Q: What does HSE06 give for tetragonal Au$_2$BiPb$_2$Sb [P$\bar{4}$m2]?
A: The AuPbSb–AuPbBi mixing energy (F$\bar{4}$3m endmembers as reference) is -0.469 meV atom⁻¹.